r2SCAN predicts that AlBN₂ (Pmc2₁, No. 26) (+1% biaxial strain in the (001) plane) has a largest B–ligand distance in the first coordination shell of 1.703 Å and a relative change in the (001) interplanar spacing of -0.531 %. r2SCAN gives RuB2-type osmium diboride (at 3 GPa) a largest B–ligand distance in the first coordination shell of 1.895 Å and a ΔV/V0 of -0.915 %.